Task: estimate the r²SCAN+rVV10 result for Ti(NMe2)4 adsorbed on bare rutile TiO2(110) (molecular adsorption, coverage 0.87 nm⁻²) (remark: partly dissociated, with a bond stretched by over 18%; at best metastable, as a reacted form is lower in r2SCAN+rVV10).
Answer: length of the shortest adsorbate-to-surface Ti-O bond 2.18 angstrom, length of the shortest adsorbate-to-surface N-Ti bond 2.09 angstrom, largest change in titanium-nitrogen bond length on adsorption 0.397 angstrom, largest change in carbon-nitrogen bond length on adsorption 0.044 angstrom and largest change in carbon-hydrogen bond length on adsorption -0.011 angstrom